crystal	theory	remark	log₁₀ of the forward rate constant kf (s⁻¹) at 200 °C	log₁₀ of the forward rate constant kf (s⁻¹) at 300 °C	log₁₀ of the forward rate constant kf (s⁻¹) at 400 °C	log10 of the reverse rate constant in s⁻¹ at 300 °C, per site at unit coverages
reaction HfH(NH2)CpCl* → HfHCpCl* + NH2* on Hf/N-terminated HfN(100)	harmonic transition-state theory on r2SCAN+rVV10//rev-vdW-DF2	the same calculation in rev-vdW-DF2 missed its lab check on barriers	3.5	5.1	6.3	10.9